r²SCAN gives CuB₂O₄ [I4̄2d] a d_NN(B–O) of 1.45 Å and a d_NN(Cu–O) of 1.90 Å.